Computed values

| Formula | Space group | Case | lab value | Method | Remark | Result |
|---|---|---|---|---|---|---|
| TaRuRh2 | #123 | iridium incorporated on the ruthenium sublattice, sublattice concentration 1/8 | - | mBEEF | - | mean density of states in a window of roughly ±0.4 eV centred on EF 0.665 states/eV per atom |
| Cu3AuIn8 | #89 | - | - | r2SCAN+SOC | doubtful: it includes the strain energy of another functional's geometry | E_mix (ref. AuIn2 and CuIn2, both I4/mcm) -5.854 meV per atom |
| Sr3MnFeO7 | #107 | fluorine incorporated on the oxygen sublattice (next to 1 Fe and 1 Mn), sublattice concentration 1/28 | - | HSE06 | doubtful: the cell isn't fully relaxed | mean density of states in a window of roughly ±0.4 eV centred on EF 0.037 states/eV per atom; spin polarization near the Fermi level 90.52 %; total spin magnetic moment of the cell 29 μ_B; largest atomic spin magnetic moment 3.977 μ_B |
| Au3CuIn2Sn6(10-10) surface | #164 | film thickness 3.8 Å | - | PBEsol | - | workfunction 4.31 eV |
| CrGe2(001) surface | #62 | film thickness 4.1 Å | - | HSE06 | - | workfunction 4.41 eV |
| Nb2RuTe4 | C2/m | (110) surface, 10.6 Å film | - | PBEsol | - | calculated bandgap 0.00 eV |
| Au8CuSn2 | #12 | - | - | r2SCAN | - | formation energy per atom -0.02 eV per atom |
| Ba2SrCaS4 | #10 | - | - | PET-MAD-S 1.6 (machine-learned potential) | - | Voigt–Reuss–Hill shear modulus 31.89 GPa; VRH-averaged elastic modulus E 79.06 GPa; highest Gamma-point phonon wavenumber of the calculated cell 253.2 cm-1; νH 0.239; polycrystalline P-wave velocity 4.961 km s⁻¹; transverse elastic wave velocity in the polycrystal 2.904 km s⁻¹ |
| MnCr2TaO8(100) surface | #65 | film thickness 9.5 Å | - | HSE06 | not the ground state; doubtful | calculated bandgap 0.84 eV |
| Cd4Zn3S7 | #44 | arsenic incorporated on the sulfur sublattice (site 4 of 7), sublattice concentration 1/14 | - | MACE-MPA-0 (machine-learned potential) | - | energy of substitution 1.70 eV |
| D022 WNi3(100) surface | - | film thickness 3.5 Å | - | r2SCAN | - | avg. NN distance rNN 2.408 Å; slab thickness between the outermost nuclei 1.969 Å; shortest interatomic distance d_min 2.384 Å |
| L12 VIr3(311) surface | - | film thickness 5.7 Å | - | MACE-MPA-0 (machine-learned potential) | - | surface formation energy 3.04 J m-2 |
| BaTiV2O8 | #12 | neutral antisite vanadium on the titanium sublattice, 48-atom simulation cell, with respect to the elemental phases | - | r2SCAN | - | energy of formation 2.36 eV |
| CsNi2F6 | #141 | neutral fluorine vacancy, 36 atoms per supercell | - | r2SCAN | - | average outward displacement of the defect's nearest neighbors 0.111 Å; largest atomic shift in the host crystal 0.242 Å |
| ScZr3Ru4 | #166 | - | - | PBEsol | - | mean density of states in a window of roughly ±0.2 eV centred on EF 0.304 states/eV per atom; Voigt–Reuss–Hill shear modulus 88.00 GPa; VRH-averaged elastic modulus E 228.7 GPa; stiffness matrix element C11 301.1 GPa; stiffness matrix element C12 126.1 GPa; stiffness matrix element C13 142.9 GPa |
| gamma-TiAl | P4/mmm | Mo substituting for Ti, 1 in 16 | - | r2SCAN+rVV10 | - | mean density of states in a window of roughly ±0.4 eV centred on EF 0.762 states/eV per atom |
| KNaSn2Cl6 | #146 | neutral tin vacancy (6-fold site), 40 atoms per supercell | - | HSE06 | doubtful | calculated largest gap near EF 1.273 eV |
| LaPdP(11-20) surface | #194 | film thickness 6.3 Å | - | PBEsol | - | surface formation energy 1.42 J m-2 |
| LaRuIrAs2 | #119 | - | - | r2SCAN | - | V/N 19.5 Å3/atom |
| CdZn4Te5 | I-4 | (100) surface, 9.7 Å film | - | HISS+SOC | - | CBM depth below vacuum 3.56 eV |
| ScFeIn5 | #47 | chromium incorporated on the iron sublattice, sublattice concentration 1/4 | - | r2SCAN | - | unit-cell parameter a 4.576 Å; unit-cell parameter b 4.579 Å; cell length c 7.370 Å; avg. dopant–NN distance (8 neighbors) 2.790 Å; ΔV/V (per-atom volumes) 1.498 % |
| YScCu2Ga2 | P-3m1 | (11-20) surface, 6.4 Å film | - | r2SCAN+D3(BJ)-ATM | - | workfunction 4.17 eV |
| CaMnCl6 | - | sheet | - | HISS | - | VBM depth below vacuum 9.30 eV |
| TaIr4Al5(110) surface | #123 | film thickness 8.3 Å | - | r2SCAN+SOC | - | workfunction 4.82 eV |
| IrCoCuAl(110) surface | #216 | film thickness 8.2 Å | - | HSE06 | - | calculated bandgap 0.00 eV |
| LaAuAgGe2 | I-4m2 | - | - | HSE06 | - | bulk modulus 93 GPa |
| Zr3Co2Ga4 | #174 | iridium incorporated on the cobalt sublattice (next to 3 Ga and 6 Zr), sublattice concentration 1/6 | - | r2SCAN | - | energy of substitution -1.17 eV |
| SrIrSi | P213 | - | - | LDA | - | mean density of states in a window of roughly ±0.4 eV centred on EF 0.595 states/eV per atom |
| Co8Pt3 | #12 | - | - | vdW-DF2 | doubtful: it includes the strain energy of another functional's geometry | formation energy per atom 0.03 eV per atom |
| HfNb3CN2 | #5 | silicon incorporated on the carbon sublattice, sublattice concentration 1/5 | - | r2SCAN+SOC | doubtful: it includes the strain energy of another functional's geometry | energy of substitution 4.13 eV |
| CaMg8Rh4 | C2/m | neutral B interstitial, 26-atom cell, from the pure elements | - | PBEsol | - | energy of formation 0.65 eV |
| magnesium orthogermanate | #74 | niobium incorporated on the germanium sublattice, sublattice concentration 1/4 | Mg2GeO4 (spinel, Fd-3m): optical gap 5.1 eV (film, spectroscopic ellipsometry) | BLYP | - | calculated largest gap near EF 2.279 eV; calculated HOMO-LUMO gap 0.000 eV |